formula	symmetry	case	functional	remark	Bader charge on Al [e]	shortest aluminum-nitrogen distance [Å]	height of aluminum relative to the outermost substrate atom [Å]
TaN	P-6m2	cleavage through a sheet of Al on Ta sites in the (10-10) plane, WC-type structure, 2.95 Al per nm² or 1 per 4 primitive cells of the plane, neutral cell, cut between atomic planes 1.70 Å apart, with N outermost on one side and Ta on the other, with Al on the relaxed surface after cleaving, on the side cut with Ta outermost	DFT-r2SCAN	r2SCAN probably overstates the clean faces' magnetism	2.14	2.045	-0.37